Calculated properties

NaGeI₃ (space group R3c) was studied in DFT-HSE06, where its computed least direct gap equals 2.28 eV.

Within r2SCAN+D4, ZrNF (space group Pmmn) is found to have a volume of 12.7 Å³ per atom.